DFT results

We ran SevenNet-l3i5 (machine-learned potential) on In4GaN4Sb (R3m) and found that its enthalpy of formation is 0.1 eV per atom.
When InAl$_3$As$_2$Sb$_2$ (R3m) (ε$_{biax}$ = +1.5% in the (0001) plane) is calculated with HSE, the calculated energy band gap is 1.0 eV.
When CaMg$_2$S$_3$ (P$\bar{3}$m1) is calculated with GGA-PBEsol, the Debye temperature Θ$_D$ from the average sound velocity is 517.0 K.
When NiPd$_2$Zn (Fm$\bar{3}$m) is calculated with mBEEF, the magnetization M is 0.2 μB/atom.
We ran LDA+U on Mg2CdZnTe4 (P-4m2) (+1% biaxial strain in the (110) plane) and found that its strain-induced change in total energy is 0.848 meV per atom and its ⟨σ$_∥$⟩ (tension positive) is 0.429 GPa.
We ran PET-OMat-S (machine-learned potential) on MgMn$_3$STe$_3$ (Amm2) (remark: not the ground state) and found that its lowest zone-center optical phonon frequency (negative if imaginary) is 36.05 cm-1.
We ran r²SCAN on LuScTi$_4$Co$_6$ (I4/mmm) (under 5 GPa pressure) and found that its ΔV/V$_0$ is -3.348 %.
We ran GGA-PBEsol on YPdP (P6$_3$/mmc) (ε$_{biax}$ = +2% in the (0001) plane) (remark: without LO-TO splitting) and found that its ω$_{max}$(Γ) is 293 cm-1.